Calculated properties

orthorhombic PbSn6GeSi4 (C222, No. 21) by hybrid DFT (HSE06) (remark: doubtful: it includes the strain energy of another functional's geometry) => mixing energy relative to Sn3GeSi2 and Sn3PbSi2 in the I-4m2 structure 4.688 meV atom⁻¹